Calculations on amorphous Ge5Se85Te10 with r²SCAN+rVV10 (remark: a learned potential made the glass) yield a harmonic specific heat at 100 K of 0.220 J g⁻¹ K⁻¹, a harmonic specific heat at 150 K of 0.255 J g⁻¹ K⁻¹, a harmonic specific heat at 200 K of 0.272 J g⁻¹ K⁻¹, a harmonic specific heat at 250 K of 0.280 J g⁻¹ K⁻¹, a harmonic specific heat at 300 K of 0.286 J g⁻¹ K⁻¹ and a harmonic specific heat at 400 K of 0.291 J g⁻¹ K⁻¹.

With DFT (r2SCAN), we obtain for amorphous Ta62Nb23B8Pd7 (remark: a learned potential made the glass; this method failed its lab check) a κ_total(100 K) of 2.06 W m⁻¹ K⁻¹, a κ_total(150 K) of 2.94 W m⁻¹ K⁻¹, a κ_total(200 K) of 3.79 W m⁻¹ K⁻¹, a κ_total(250 K) of 4.65 W m⁻¹ K⁻¹, a κ_total(400 K) of 7.26 W m⁻¹ K⁻¹ and a κ_total(500 K) of 9.02 W m⁻¹ K⁻¹.

With r²SCAN with HSE06's shift, we obtain for a-Hf0.56Zr0.36Sr0.08O0.862N0.705 (remark: a learned potential made the glass) a calculated optical gap E_opt from Tauc extrapolation of 3.171 eV and a n(633 nm) of 2.467.

With r²SCAN+rVV10, we obtain for a-(SiO2)0.667(Y2O3)0.193(La2O3)0.14 (remark: a learned potential made the glass; this method failed its lab check; its conductivities tend to be low) a κ at 300 K in the Allen-Feldman model of 0.678 W m⁻¹ K⁻¹ and a thermal diffusivity a (T = 300 K) of 0.325 mm²/s.

With r²SCAN+rVV10, we obtain for a-(SiO2)0.72(ZnO)0.28 (remark: a learned potential made the glass; this method failed its lab check; its conductivities tend to be low) a k_AF (T = 600 K) of 0.902 W m⁻¹ K⁻¹.

With r²SCAN+rVV10, we obtain for a-Si0.4Y0.32Al0.28O1.389N0.208 (remark: a learned potential made the glass; this method failed its lab check; its conductivities tend to be low) a k_AF (T = 100 K) of 0.430 W m⁻¹ K⁻¹, a k_AF (T = 150 K) of 0.603 W m⁻¹ K⁻¹, a k_AF (T = 200 K) of 0.725 W m⁻¹ K⁻¹, a k_AF (T = 250 K) of 0.812 W m⁻¹ K⁻¹, a k_AF (T = 400 K) of 0.958 W m⁻¹ K⁻¹ and a k_AF (T = 500 K) of 1.01 W m⁻¹ K⁻¹.

Calculations on the point defect Ge_Si in a-N57.14Si42.86 (mean over sites, Fermi level at the valence band's top, against Ge and Si) with DFT (r2SCAN) (remark: the same calculation in HSE06 failed its lab check in oxides; a learned potential made the glass) yield a defect formation energy (q = +1) of 2.83 eV, a defect formation energy (q = 0) of 2.65 eV, a defect formation energy (q = -1) of 5.06 eV and a defect formation energy (q = -2) of 7.26 eV.

Calculations on a-(SiO2)0.823(TiO2)0.135(Al2O3)0.042 with DFT (r2SCAN) (remark: a learned potential made the glass) yield a DC dielectric constant of 4.700.

Calculations on a-(TiO2)0.468(Ta2O5)0.169(Y2O3)0.13(ZrO2)0.234 with r²SCAN+rVV10 (remark: a learned potential made the glass; this method failed its lab check; its conductivities tend to be low) yield a k_AF (T = 100 K) of 0.433 W m⁻¹ K⁻¹, a k_AF (T = 150 K) of 0.619 W m⁻¹ K⁻¹, a k_AF (T = 200 K) of 0.756 W m⁻¹ K⁻¹, a k_AF (T = 250 K) of 0.855 W m⁻¹ K⁻¹, a k_AF (T = 400 K) of 1.02 W m⁻¹ K⁻¹ and a k_AF (T = 500 K) of 1.07 W m⁻¹ K⁻¹.

With r²SCAN+rVV10, we obtain for a-(Al2O3)0.6(Y2O3)0.4 (remark: a learned potential made the glass) a harmonic specific heat at 100 K of 0.208 J g⁻¹ K⁻¹, a harmonic specific heat at 150 K of 0.334 J g⁻¹ K⁻¹, a harmonic specific heat at 200 K of 0.438 J g⁻¹ K⁻¹, a harmonic specific heat at 250 K of 0.519 J g⁻¹ K⁻¹, a harmonic specific heat at 300 K of 0.580 J g⁻¹ K⁻¹ and a harmonic specific heat at 400 K of 0.663 J g⁻¹ K⁻¹.

Calculations on a-(Ta2O5)0.8(Bi2O3)0.2 with r²SCAN+rVV10 (remark: a learned potential made the glass; this method failed its lab check; its conductivities tend to be low) yield a κ at 300 K in the Allen-Feldman model of 0.634 W m⁻¹ K⁻¹ and a thermal diffusivity a (T = 300 K) of 0.292 mm²/s.

Calculations on amorphous Si69Mg31 oxynitride with 39% N with r²SCAN+rVV10 (remark: a learned potential made the glass) yield a material density of 2.766 g cm⁻³, a Young's modulus of 131.390 GPa, an average coordination number of the cations of 4.243, a mean nearest-neighbour bond distance of 1.817 Å and a formation energy of -2.197 eV atom⁻¹.